With RPBE//rev-vdW-DF2, we obtain for the reaction Mo(CH2CHCHCH2)3(g) + 2 (CH3)3CNH2(g) → Mo(s) + 2 CH3C(CH2)CH3(g) + 4 CH3CHCH2(g) + N2(g) (remark: this method missed its lab check, putting depositions too far uphill) a ΔE_rxn (electronic) of -1.43 eV, a Gibbs reaction energy at 200 °C, all gases at 1 bar each of -5.43 eV, a Gibbs reaction energy at 300 °C, all gases at 1 bar each of -6.20 eV and a Gibbs reaction energy at 400 °C, all gases at 1 bar each of -6.95 eV.